lithium indium selenide (R-3m) by PBEsol+D3 => atomic volume 20.8 A^3/atom
Si3C (P-4m2), -0.8% biaxial strain in the (001) plane by GFN1-xTB (tight binding) => density of states N(E) averaged over approximately EF ± 0.2 eV 0.167 states/eV per atom, average electron speed at the Fermi level 2.719 10⁵ m/s, strain energy 1.361 meV per atom, average in-plane normal stress (+ tensile, − compressive) -1.657 GPa
MgCu2GeSe4 (I-42m), -1.5% uniaxial strain along [001] by r²SCAN => cell length a 5.752 Å, cell parameter along the c axis 10.89 Å, mass density 4.975 g/cm3, mean distance to the closest neighbouring atom 2.425 Å, min. Cu–1NN distance 2.405 Å, maximum first-shell Cu–neighbour separation r_max 2.405 Å
W5Nb4 (C2/m) by r2SCAN+D3(BJ)-ATM => density of states N(E) averaged over approximately EF ± 0.2 eV 0.526 states/eV per atom